First-principles data

tetragonal CoKO2 (P4/nmm) by r²SCAN -> incompressibility 75 GPa
trigonal ZnCuNaTe2 (P3m1) by HSE06 -> calculated band gap E_g 1.10 eV
tetragonal CaZrSO4F4 (I-4) by HSE06 -> calculated min. direct gap 7.05 eV, D_calc 3.58 g/cc, ΔE vs. competing phases 72 meV/atom
trigonal MoBi15As8S12 (P3m1) by r²SCAN+rVV10 -> formation energy per atom -0.20 eV per atom
tetragonal CoFe4Sb4 (I4/m) by r²SCAN -> formation energy per atom 0.08 eV per atom
tetragonal Cu3CsO4 (P4/mmm) by r²SCAN+U+rVV10 -> incompressibility 55 GPa
triclinic SnHf3B8O20 (P1) by HSE06 -> calculated band gap E_g 5.13 eV
trigonal BiLiTeI2 (P3m1) by r²SCAN+rVV10 -> formation energy per atom -0.75 eV per atom
monoclinic Sn2AgNa3S6 (C2/m) by r²SCAN+rVV10 -> volume per atom 20.5 Å^3/atom
triclinic H2BPO5 (P1) by r²SCAN+rVV10 -> D_calc 2.47 g/cc, ΔE vs. competing phases 4 meV/atom, cohesive energy 5.23 eV per atom
monoclinic Hf2LiN3(131) slab (C2/m) by r²SCAN -> E_vac − E_VBM 4.32 eV
MnCr6Hf4VO32 (Cm) by r²SCAN+rVV10 -> incompressibility 32 GPa
rhombohedral GaCo7Lu4 (R-3m) by r²SCAN -> D_calc 10.81 g/cc, ΔE vs. competing phases 10 meV/atom, cohesive energy 4.70 eV per atom, density of states at the Fermi level 0.72 per eV per atom
Sc4Ti2C5 (C2/m) by r²SCAN -> formation energy per atom -0.70 eV per atom
RbMgSiTe3 (C2/m), (110) surface by HSE06, as a correction to r²SCAN+rVV10 -> E_vac − E_VBM (HSE06) 5.18 eV, hybrid-functional (HSE06) electron affinity at the most stable facet 2.56 eV
tetragonal HgBeSi2As4(100) slab (I-4) by r²SCAN+rVV10 -> surface energy σ 0.74 J/m2
monoclinic AuNi3Ge4 (Pm) by r²SCAN -> volume per atom 14.9 Å^3/atom
cubic Zr21Th6C26 (Fm-3m) by PBEsol -> D_calc 8.07 g/cc, ΔE vs. competing phases 99 meV/atom, density of states at the Fermi level 0.26 per eV per atom
trigonal Hf12GaC9Bi6 (P-31m) by r²SCAN -> magnetization M 0.00 μB per atom
triclinic GeSi16Se15S16 (P1) by vdW-DF3-opt2 -> volume per atom 24.4 Å^3/atom
CuAl2TaN4 (P-3m1) by r²SCAN -> volume per atom 11.4 Å^3/atom
Ac2FeAlO6 (R-3) by r²SCAN+U -> formation energy per atom -3.26 eV per atom
triclinic MgCs2S3(001) slab (P-1) by DD-RSH-CAM, as a correction to r²SCAN+rVV10 (remark: about 0.8 eV less on a face of like energy) -> depth of the valence band maximum below the vacuum level from DD-RSH-CAM 4.92 eV, depth of the DD-RSH-CAM conduction band minimum below the vacuum level 0.23 eV
trigonal Hf2NaN3 (P-3m1) by HSE06 -> calculated min. direct gap 3.72 eV, calculated electronic band gap E_g with SOC included 2.89 eV
trigonal Bi2Rh(0001) slab (P31m), slab: large by BEEF-vdW, on RPBE's structures -> BEEF-vdW-computed energy of adsorption for OH 0.39 eV, BEEF-vdW-computed energy of adsorption for OOH 3.46 eV, BEEF-vdW adsorption energy of OH relative to that of OOH -3.07 eV
rhombohedral Al2PdIr3NiZr2KSbAs(0001) slab (R3m), non-spin-polarized by r²SCAN -> surface energy σ 0.45 J/m2
tetragonal RuLaGe(001) slab (P4/nmm) by r²SCAN (remark: on (001), next to La) -> r²SCAN co-adsorption energy of adjacent CH4 fragments 0.48 eV
Ca4SiTe2 (I-42d), (100) surface by r²SCAN -> surface energy σ 0.56 J/m2
L11 AgPt by r²SCAN -> formation energy per atom -0.08 eV per atom
BaTiF6 (R-3m) by r²SCAN -> formation energy per atom -3.97 eV per atom
monoclinic InY3Se5(001) slab (P2_1/m) by r²SCAN+rVV10 -> surface energy σ 0.12 J/m2
rhombohedral Pa3SbN4 (R-3m) by r²SCAN -> G 72 GPa, Young modulus 189 GPa